Simulation summary

Task: estimate the PBEsol on r2SCAN geometries result for substitutional platinum on an copper site in a-Cu₅₀Zr₅₀ (mean over sites) (remark: not checked against measurements; a learned potential made the glass; some hops end in hardly any well; sites were chosen for an easy hop of the host's atom).
Answer: migration energy for exchange with a neighbouring Cu vacancy 1.03 eV